Calculated properties

According to r2SCAN meta-GGA, In2Al4N3Sb3 (Cm, monoclinic) (at the lattice parameters of In2Al4N3As3) has an avg. NN distance r_NN of 2.141 Å and a ⟨d⟩ from the Sb site to its 4 NNs of 2.669 Å.
At the HSE06 hybrid DFT level, Sn3Pb3S2Te4 (Pm, monoclinic) (uniaxial ε_[100] = +1%, ε_⊥ = 0) shows an avg. NN distance r_NN of 2.908 Å, a min. Sn–1NN distance of 2.671 Å and a longest Sn–neighbour distance in the first coordination sphere of 3.591 Å.